DFT results

We ran DFT (r2SCAN) on the nickel silicide NiSi [Pmmn, No. 59] (at 300 K) (remark: metallic, and in good metals electrons carry most of the heat; the lattice part leaves out scattering by electrons, so may be too high) and found that its electronic thermal conductivity by Wiedemann Franz at 300 K is 76 W/(m K), its lattice thermal conductivity (a) is 13 W/(m K), its lattice thermal conductivity (b) is 14 W/(m K) and its lattice thermal conductivity (c) is 18 W/(m K). When V6C5 [P3112] (at 300 K) is calculated with DFT (r2SCAN) (remark: metallic, and in good metals electrons carry most of the heat; the lattice part leaves out scattering by electrons, so may be too high), the electronic thermal conductivity by Wiedemann Franz at 300 K (PBEsol) is 13 W/(m K), the lattice thermal conductivity is 48 W/(m K), the isotopically pure lattice thermal conductivity is 48 W/(m K), the lattice thermal conductivity in 100 nm grains is 19 W/(m K), the lattice thermal diffusivity is 17 mm²/s, the isochoric heat capacity is 2.89 MJ/(m³ K) and the heat capacity weighted anharmonic linewidth percent of frequency is 0.31. When Hf (P63/mmc) is measured, the thermal conductivity is 23 W/(m K) (hcp, 300 K) and the thermal conductivity is 23 W/(m K) (hexagonal). We ran DFT (r2SCAN) on hcp Hf [P63/mmc] (at 300 K) (remark: metallic, and in good metals electrons carry most of the heat; the lattice part leaves out scattering by electrons, so may be too high) and found that its electronic thermal conductivity by Wiedemann Franz at 300 K is 26 W/(m K), its lattice thermal conductivity (a) is 18 W/(m K), its lattice thermal conductivity (b) is 18 W/(m K) and its lattice thermal conductivity (c) is 18 W/(m K). We ran DFT (r2SCAN) on the zirconium oxide Zr3O [R-3c, No. 167] (at 300 K) (remark: metallic, and in good metals electrons carry most of the heat; the lattice part leaves out scattering by electrons, so may be too high) and found that its electronic thermal conductivity by Wiedemann Franz at 300 K is 13 W/(m K), its lattice thermal conductivity (a) is 15 W/(m K), its lattice thermal conductivity (b) is 15 W/(m K) and its lattice thermal conductivity (c) is 18 W/(m K). We ran DFT (r2SCAN) on the niobium oxide Nb2O3 [C2/c, No. 15] (at 300 K) (remark: metallic, and in good metals electrons carry most of the heat; the lattice part leaves out scattering by electrons, so may be too high) and found that its electronic thermal conductivity by Wiedemann Franz at 300 K is 11 W/(m K), its lattice thermal conductivity within one 100 nm grain (a) is 12 W/(m K), its lattice thermal conductivity within one 100 nm grain (b) is 14 W/(m K) and its lattice thermal conductivity within one 100 nm grain (c) is 12 W/(m K). When the hafnium silicide Hf3Si2 [P4/mbm, No. 127] (at 300 K) is calculated with DFT (r2SCAN) (remark: metallic, and in good metals electrons carry most of the heat; the lattice part leaves out scattering by electrons, so may be too high), the electronic thermal conductivity by Wiedemann Franz at 300 K is 21 W/(m K), the lattice thermal conductivity is 34 W/(m K), the isotopically pure lattice thermal conductivity is 41 W/(m K), the lattice thermal conductivity in 100 nm grains is 14 W/(m K), the lattice thermal diffusivity is 16 mm²/s, the isochoric heat capacity is 2.10 MJ/(m³ K) and the heat capacity weighted anharmonic linewidth percent of frequency is 0.16. When intermetallic MoRu7 [P-6m2, No. 187] (at 300 K) is calculated with DFT (r2SCAN) (remark: metallic, and in good metals electrons carry most of the heat; the lattice part leaves out scattering by electrons, so may be too high), the electronic thermal conductivity by Wiedemann Franz at 300 K is 56 W/(m K), the lattice thermal conductivity (a) is 25 W/(m K), the lattice thermal conductivity (b) is 25 W/(m K) and the lattice thermal conductivity (c) is 34 W/(m K). In experiments on Ta2N (hexagonal), the thermal conductivity is 10.05 W/(m K). In experiments on Ta2N (phase not stated), the thermal conductivity is 10 W/(m K) (293 K). When β-Ta2N (at 300 K) is calculated with DFT (r2SCAN) (remark: metallic, and in good metals electrons carry most of the heat; the lattice part leaves out scattering by electrons, so may be too high), the electronic thermal conductivity by Wiedemann Franz at 300 K is 25 W/(m K), the lattice thermal conductivity (a) is 41 W/(m K), the lattice thermal conductivity (b) is 41 W/(m K) and the lattice thermal conductivity (c) is 29 W/(m K). We ran DFT (r2SCAN) on the hafnium telluride Hf2Te [C2/m, No. 12] (at 300 K) (remark: metallic, and in good metals electrons carry most of the heat; the lattice part leaves out scattering by electrons, so may be too high) and found that its electronic thermal conductivity by Wiedemann Franz at 300 K is 6.3 W/(m K), its lattice thermal conductivity (a) is 2.7 W/(m K), its lattice thermal conductivity (b) is 4.0 W/(m K) and its lattice thermal conductivity (c) is 3.0 W/(m K). When Ti7TaC8 [Fm-3m] (at 300 K) is calculated with DFT (r2SCAN) (remark: metallic, and in good metals electrons carry most of the heat; the lattice part leaves out scattering by electrons, so may be too high), the electronic thermal conductivity by Wiedemann Franz at 300 K is 55 W/(m K), the lattice thermal conductivity is 26 W/(m K), the isotopically pure lattice thermal conductivity is 27 W/(m K), the lattice thermal conductivity in 100 nm grains is 13 W/(m K), the lattice thermal diffusivity is 9.3 mm²/s, the isochoric heat capacity is 2.78 MJ/(m³ K) and the heat capacity weighted anharmonic linewidth percent of frequency is 0.52. We ran DFT (r2SCAN) on intermetallic MoNi3 [Pmmn, No. 59] (at 300 K) (remark: metallic, and in good metals electrons carry most of the heat; the lattice part leaves out scattering by electrons, so may be too high) and found that its electronic thermal conductivity by Wiedemann Franz at 300 K is 34 W/(m K), its lattice thermal conductivity is 18 W/(m K), its isotopically pure lattice thermal conductivity is 20 W/(m K), its lattice thermal conductivity in 100 nm grains is 14 W/(m K), its lattice thermal diffusivity is 5.3 mm²/s, its isochoric heat capacity is 3.31 MJ/(m³ K) and its heat capacity weighted anharmonic linewidth percent of frequency is 0.57. As measured, Nb3B4 (Immm) has a thermal conductivity of 20.5 W/(m K) (300 K). We ran DFT (r2SCAN) on the niobium boride Nb3B4 [Immm, No. 71] (at 300 K) (remark: metallic, and in good metals electrons carry most of the heat; the lattice part leaves out scattering by electrons, so may be too high) and found that its electronic thermal conductivity by Wiedemann Franz at 300 K is 74 W/(m K), its lattice thermal conductivity is 89 W/(m K), its isotopically pure lattice thermal conductivity is 93 W/(m K), its lattice thermal conductivity in 100 nm grains is 33 W/(m K), its lattice thermal diffusivity is 32 mm²/s, its isochoric heat capacity is 2.76 MJ/(m³ K) and its heat capacity weighted anharmonic linewidth percent of frequency is 0.28.